* IrPtSn4 in P4/mmm: r²SCAN (remark: doubtful) mixing energy relative to PtSn<sub>2</sub> and IrSn<sub>2</sub> in the Fm-3m structure -31.47 meV per atom